Simulation summary

formula & space group & case & functional & longest center-to-vertex distance in the O coordination polyhedron [Å] & perpendicular strain ε$_⊥$ along the (010) normal [%] \\
\hline
beta-Ga2O3 & C2/m & +1.5% biaxial strain in the (010) plane & r²SCAN & 2.083 & -0.861 \\